Calculated properties

[r²SCAN] Ba2B5O9(OH) (P2_1/c, no. 14): effective mass of electrons along the crystallographic b axis = 0.60 m_0, electron effective mass at 8° from the normal to the ab plane = 0.76 m_0, electron effective mass me* at 8° from a = 0.98 m_0
[r²SCAN+rVV10] lead(II) iodate (Pbcn, no. 60): Bader volume averaged over Pb sites = 21.2 Å^3, Bader volume averaged over I sites = 15.2 Å^3, Bader volume averaged over O sites = 14.5 Å^3
[r²SCAN+rVV10] Ba6NiPd2 (C2/m, no. 12): Pd NQCC (absolute value) = 20.9 MHz, highest-frequency Pd NQR line = 6.26 MHz
[r²SCAN] Ba4Au3In (Pmm2, no. 25): Bader volume averaged over Ba sites = 31.6 Å^3, Bader volume averaged over Au sites = 38.9 Å^3, Bader volume averaged over In sites = 40.3 Å^3
[r²SCAN+rVV10] La6GeSe2S3 (C2/m): E_form = -2.18 eV atom⁻¹
[r²SCAN+U] RbNpCl5 (C2/c, no. 15): average partial charge on rubidium by Bader partitioning = 0.90 e, average partial charge on neptunium by Bader partitioning = 2.36 e, average partial charge on chlorine by Bader partitioning = -0.65 e
[r²SCAN] Ti3NiGa2 (P4/mmm): ωp = 3.42 eV, root-mean-square Fermi velocity = 3.08 ×10⁵ m/s, product of electrical resistivity ρ and carrier mean free path λ = 14.3 ×10⁻¹⁶ Ω m², ħω_p,min = 2.17 eV, highest plasma frequency ωp in any direction = 3.89 eV, product of bulk resistivity and mean free path (ρ0λ) along the optimal axis = 11.2 ×10⁻¹⁶ Ω m²
[r²SCAN+rVV10] Rb5O2Br (Cmcm, no. 63): volume per atom = 31.1 A^3/atom
[r²SCAN] Sr3Cu2Ga9 (Immm, no. 71): NN Cu–Ga separation = 2.53 Å, nearest-neighbour Ga–Ga distance = 2.62 Å, NN Sr–Ga separation = 3.17 Å
[r²SCAN+U] CsPu2F8 (C2/m, no. 12): average partial charge on cesium by Bader partitioning = 0.94 e, average partial charge on plutonium by Bader partitioning = 2.62 e, average partial charge on fluorine by Bader partitioning = -0.77 e
[r²SCAN+U] YBi3Cr4O12 (Pm, no. 6): number of 4d electrons per yttrium atom in filled states = 1.1, barycentre of the filled part of the Y 4d band referenced to the valence band edge Ev = -3.86 eV, number of 6s electrons per bismuth atom in filled states = 1.8, barycentre of the filled part of the Bi 6s band referenced to the valence band edge Ev = -8.74 eV, number of 6p electrons per bismuth atom in filled states = 1.3, barycentre of the filled part of the Bi 6p band referenced to the valence band edge Ev = -4.64 eV
[r²SCAN] ScTaC2 (R-3m, no. 166): ωp = 3.76 eV, root-mean-square Fermi velocity = 7.28 ×10⁵ m/s, product of electrical resistivity ρ and carrier mean free path λ = 25.8 ×10⁻¹⁶ Ω m², ħω_p,min = 3.60 eV, highest plasma frequency ωp in any direction = 3.83 eV, product of bulk resistivity and mean free path (ρ0λ) along the optimal axis = 25.0 ×10⁻¹⁶ Ω m²
[r²SCAN+rVV10] Ca2HfSe4 (Pbam, no. 55): Hf NQCC (absolute value) = 1149 MHz, highest-frequency Hf NQR line = 246 MHz
[r²SCAN + SOC] RbYSe4 (P4/nbm): SOC-induced valence-band spin splitting = 0.00 meV, spin-splitting coefficient αVB = 0.00 eV Å, conduction band spin-splitting energy = 0.00 meV, linear spin-splitting coefficient of the conduction band = 0.00 eV Å
[r²SCAN] Ba4AuIn3 (P4/mmm, no. 123): D(EF) with spin-orbit interaction = 0.65 per eV per atom
[r²SCAN] LiAg2Ge (Fm-3m, no. 225): E_form = -0.11 eV atom⁻¹